Calculated properties

According to r2SCAN, Sr10O(PO4)6 (P3) has a position of the strongest infrared absorption band of 1010 cm⁻¹, a band strength A of the most intense IR absorption of 4560 km/mol, a total infrared intensity of 23664 km/mol and a frequency of the highest polar LO mode of 1111 cm⁻¹.

At the PBEsol+U level, Ruddlesden-Popper Sr3Fe2O6 shows a position of the strongest infrared absorption band of 292 cm⁻¹, a band strength A of the most intense IR absorption of 3597 km/mol, a total infrared intensity of 8787 km/mol and a frequency of the highest polar LO mode of 674 cm⁻¹.

At the r2SCAN level, CaSO4 (P6422) shows a position of the strongest infrared absorption band of 1101 cm⁻¹, a band strength A of the most intense IR absorption of 1391 km/mol, a total infrared intensity of 3536 km/mol and a frequency of the highest polar LO mode of 1231 cm⁻¹.

At the r2SCAN level, MgGe(SO4)3 (R3c) shows a position of the strongest infrared absorption band of 949 cm⁻¹, a band strength A of the most intense IR absorption of 1992 km/mol, a total infrared intensity of 12830 km/mol and a frequency of the highest polar LO mode of 1350 cm⁻¹.

According to r²SCAN+rVV10 and r²SCAN, Cs2GeS4 (C2/m) has a position of the strongest infrared absorption band of 455 cm⁻¹, a band strength A of the most intense IR absorption of 316 km/mol, a total infrared intensity of 1006 km/mol and a frequency of the highest polar LO mode of 476 cm⁻¹.

At the r2SCAN level, BiCuZrS4 (Imma) shows a position of the strongest infrared absorption band of 142 cm⁻¹, a band strength A of the most intense IR absorption of 1236 km/mol, a total infrared intensity of 4371 km/mol and a frequency of the highest polar LO mode of 336 cm⁻¹.

At the r2SCAN level, cubic perovskite CsMgF3 shows a position of the strongest infrared absorption band of 267 cm⁻¹, a band strength A of the most intense IR absorption of 1161 km/mol, a total infrared intensity of 1270 km/mol and a frequency of the highest polar LO mode of 436 cm⁻¹.

At the r2SCAN level, Cs2HfF6 (P-3m1) shows a position of the strongest infrared absorption band of 469 cm⁻¹, a band strength A of the most intense IR absorption of 872 km/mol, a total infrared intensity of 1905 km/mol and a frequency of the highest polar LO mode of 532 cm⁻¹.

At the r2SCAN level, Na4BeAlSi4O12Cl (I-4) shows a position of the strongest infrared absorption band of 974 cm⁻¹, a band strength A of the most intense IR absorption of 4101 km/mol, a total infrared intensity of 13588 km/mol and a frequency of the highest polar LO mode of 1135 cm⁻¹.

At the r2SCAN level, Sr3P4O13 (P-1) shows a position of the strongest infrared absorption band of 1083 cm⁻¹, a band strength A of the most intense IR absorption of 1702 km/mol, a total infrared intensity of 12617 km/mol and a frequency of the highest polar LO mode of 1280 cm⁻¹.

At the r²SCAN+rVV10 and r²SCAN level, Mg3Ga2Se6 (R3) shows a position of the strongest infrared absorption band of 229 cm⁻¹, a band strength A of the most intense IR absorption of 633 km/mol, a total infrared intensity of 2751 km/mol and a frequency of the highest polar LO mode of 356 cm⁻¹.

According to r2SCAN, Ba2Cu2O3 (C2/m) has a position of the strongest infrared absorption band of 640 cm⁻¹, a band strength A of the most intense IR absorption of 813 km/mol, a total infrared intensity of 2744 km/mol and a frequency of the highest polar LO mode of 802 cm⁻¹.

According to r2SCAN, Cs2MgH4 (I4/mmm) has a position of the strongest infrared absorption band of 500 cm⁻¹, a band strength A of the most intense IR absorption of 9203 km/mol, a total infrared intensity of 12787 km/mol and a frequency of the highest polar LO mode of 1101 cm⁻¹.

At the r²SCAN+U and HSE06 level, RbCoF3 (Pm-3m) shows a position of the strongest infrared absorption band of 391 cm⁻¹, a band strength A of the most intense IR absorption of 515 km/mol, a total infrared intensity of 1042 km/mol and a frequency of the highest polar LO mode of 477 cm⁻¹.

At the r²SCAN+rVV10 and r²SCAN level, Zn2In2S5 (R3m) shows a position of the strongest infrared absorption band of 226 cm⁻¹, a band strength A of the most intense IR absorption of 729 km/mol, a total infrared intensity of 3097 km/mol and a frequency of the highest polar LO mode of 409 cm⁻¹.

At the r2SCAN level, PbFCl-type NdSF shows a position of the strongest infrared absorption band of 205 cm⁻¹, a band strength A of the most intense IR absorption of 883 km/mol, a total infrared intensity of 1334 km/mol and a frequency of the highest polar LO mode of 409 cm⁻¹.

At the r2SCAN level, Ba2Sc2O5 (C2/c) shows a position of the strongest infrared absorption band of 541 cm⁻¹, a band strength A of the most intense IR absorption of 1618 km/mol, a total infrared intensity of 7561 km/mol and a frequency of the highest polar LO mode of 780 cm⁻¹.

According to r²SCAN+rVV10 and r²SCAN, Cs2TeO3 (P321) has a position of the strongest infrared absorption band of 715 cm⁻¹, a band strength A of the most intense IR absorption of 1075 km/mol, a total infrared intensity of 1810 km/mol and a frequency of the highest polar LO mode of 768 cm⁻¹.

At the r²SCAN+rVV10 and r²SCAN level, Pb2PdCl6 (P21/c) shows a position of the strongest infrared absorption band of 149 cm⁻¹, a band strength A of the most intense IR absorption of 202 km/mol, a total infrared intensity of 1611 km/mol and a frequency of the highest polar LO mode of 332 cm⁻¹.

At the r²SCAN+U+rVV10 and r²SCAN+U level, NiO2 (R-3m) shows a position of the strongest infrared absorption band of 602 cm⁻¹, a band strength A of the most intense IR absorption of 1776 km/mol, a total infrared intensity of 1791 km/mol and a frequency of the highest polar LO mode of 699 cm⁻¹.

At the r2SCAN level, Ag2ZnSiS4 (Pmn21) shows a position of the strongest infrared absorption band of 472 cm⁻¹, a band strength A of the most intense IR absorption of 570 km/mol, a total infrared intensity of 2472 km/mol and a frequency of the highest polar LO mode of 549 cm⁻¹.

At the r2SCAN level, CaC2 (I4/mmm) shows a position of the strongest infrared absorption band of 232 cm⁻¹, a band strength A of the most intense IR absorption of 701 km/mol, a total infrared intensity of 974 km/mol and a frequency of the highest polar LO mode of 404 cm⁻¹.

According to r²SCAN+rVV10 and r²SCAN, K2CaZr(C2O4)4·8H2O (I-4) has a position of the strongest infrared absorption band of 1694 cm⁻¹, a band strength A of the most intense IR absorption of 5625 km/mol, a total infrared intensity of 35275 km/mol and a frequency of the highest polar LO mode of 3665 cm⁻¹.

According to r²SCAN+rVV10 and r²SCAN, BaCa4Se5 (C2/m) has a position of the strongest infrared absorption band of 172 cm⁻¹, a band strength A of the most intense IR absorption of 625 km/mol, a total infrared intensity of 2797 km/mol and a frequency of the highest polar LO mode of 254 cm⁻¹.